Simulation summary

Crystal & Space group & Case & Functional & Remark & Result \\
\hline
Pd20Te7 & R-3 & Cu substituting for Pd (site 3 of 4), 1 in 20 & r²SCAN & - & unit-cell edge length a 11.96 Å; unit-cell parameter c 11.24 Å; doped-site bond distance d$_{avg}$, averaged over the 10 nearest neighbours 2.837 Å; relative change in mean atomic volume -0.324 % \\
RhGaSb & F-43m & - & PET-OMat-S (machine-learned potential) & - & average volume per atom 19.7 Å³/atom \\
KCd$_2$F$_5$ & Immm & neutral vacant F site (VF) (3-fold site), simulation box of 32 atoms & PBEsol & - & computed widest gap in the density of states around E$_F$ 2.955 eV; computed energy gap between occupied and unoccupied states 0.000 eV \\
Sc$_4$HfN$_5$ & Immm & (010) surface, 6.7 Å thick layer & HSE06 & doubtful: it includes the strain energy of another functional's geometry & γ$_{surf}$ 1.48 J/m2 \\
AlBiO$_4$ & Cmmm & - & rMS-RPBEl & - & computed widest gap in the density of states around E$_F$ 2.159 eV; computed energy gap between occupied and unoccupied states 0.203 eV \\
3R-lithium titanium disulfide & - & Br replacing S (BrS), 12.5% Br doping & r²SCAN & - & unit-cell edge length a 3.511 Å; unit-cell parameter c 18.52 Å; doped-site bond distance d$_{avg}$, averaged over the 6 nearest neighbours 2.719 Å; relative change in mean atomic volume 3.482 % \\
VFe$_2$Pt$_2$ & C2/m & (100) surface, 8.9 Å thick layer & PBEsol & doubtful & DOS within ~0.2 eV of E$_F$ 0.981 states/eV per atom; spin polarisation near the Fermi level -39.21 %; maximum local spin moment 3.020 μ_B \\
SrMgLaIn & F$\bar{4}$3m & (110) surface, 5.6 Å thick layer & r²SCAN & - & γ$_{surf}$ 0.59 J/m2 \\